Computed values

Formula & Space group & Case & Method & Remark & Result \\
\hline
orthorhombic Mg$_3$S$_2$Se & Immm, #71 & $\mathrm{Te_{S}}$ defect, 1 of 18 replaced & r2SCAN meta-GGA & - & cell length a 3.763 Å; unit-cell edge length b 5.330 Å; cell length c 11.30 Å; average nearest-neighbor distance at the 6-coordinate dopant site 2.800 Å; relative variation of the volume per atom 1.763 % \\
tetragonal Nb$_5$Te$_4$ & I4/m, #87 & $\mathrm{Lu_{Nb}}$ defect (7-fold site), 1 of 15 replaced & r2SCAN meta-GGA & doubtful: the cells may differ in a second way, such as a distortion that only some of them made, so their differences needn't come from the stated change & substitution energy -1.91 eV \\
tetragonal Fe$_2$Mn$_5$Cr & I4/mmm, #139 & - & r2SCAN+rVV10 & doubtful & DOS spin polarization near E$_F$ -33.87 %; largest atomic spin magnetic moment 3.524 μ_B \\
orthorhombic SnPb$_4$Se$_2$Te$_3$ & Imm2, #44 & (010) surface, slab thickness = 9.5 Å & r2SCAN+rVV10 & - & ionization potential 4.59 eV \\
Pt4Pd5Ge4 & I4/m & (101) surface, 11.1 Å film & r2SCAN meta-GGA & - & specific surface energy 1.27 J/m^2 \\
HfVCo4 & F-43m & neutral Co vacancy, 24-atom cell, from the pure elements & SevenNet-0 (machine-learned potential) & - & formation energy 1.23 eV \\
cubic MnZrSr$_2$O$_6$ & Fm-3m, #225 & - & DFT (PBEsol) & not the ground state & incompressibility 180 GPa \\
orthorhombic Sc$_4$As$_3$Te & Cmmm, #65 & - & r2SCAN meta-GGA & - & DOS within ~0.4 eV of E$_F$ 0.291 states/eV per atom \\
Ta5W4Ru & P4/mmm & (110) surface, 9.0 Å film & HSE06 hybrid DFT & - & workfunction 4.84 eV \\
AlTa$_4$C$_3$ MAX phase & - & - & mBEEF & - & DOS within ~0.4 eV of E$_F$ 0.300 states/eV per atom \\
La2AgSi & P21/m & neutral La-on-Ag antisite, 32-atom cell & r2SCAN meta-GGA & - & average nearest-neighbor outward relaxation at the defect site -0.027 Å; maximum change in position of a host atom 0.202 Å \\
cubic AlCr$_6$Ge & Pm-3, #200 & - & r2SCAN meta-GGA & - & cell length a 4.544 Å; calculated density 7.284 g cm⁻³; mean nearest-neighbour (NN) spacing 2.330 Å; average bond length from Al to its 12 closest atoms 2.537 Å \\
triclinic InCu$_3$Ag & P-1, #2 & - & DFT (PBEsol) & without LO-TO splitting & maximum zone-center phonon frequency (no LO-TO splitting) 283 1/cm \\
orthorhombic Ag$_2$AuPt & Pmm2, #25 & $\mathrm{Zn_{Ag}}$ defect (next to 6 Ag, 4 Au and 2 Pt), 1 of 16 replaced & r2SCAN meta-GGA & - & cell length a 2.837 Å; unit-cell edge length b 4.092 Å; cell length c 5.719 Å; average nearest-neighbor distance at the 12-coordinate dopant site 2.838 Å; relative variation of the volume per atom -0.590 % \\
ZrBrCl & - & $\mathrm{Se_{Cl}}$ defect in a sheet, doped with 12.5% selenium & r2SCAN meta-GGA & - & total spin magnetic moment of the cell 1 μ_B; largest atomic spin magnetic moment 0.532 μ_B \\
La2Rh4AgSn3 & C222 & Sb substituting for Sn (8-fold site), 1 in 9 & r2SCAN+SOC & - & DOS within ~0.4 eV of E$_F$ 0.569 states/eV per atom \\